Calculated properties

Crystal	Space group	Theory	Shortest Ta–S bond length [Å]	Shortest Ta–Te bond length [Å]	Shortest K–S bond length [Å]
K3TaTe2S2	Fmm2	r²SCAN+rVV10	2.25	2.65	3.18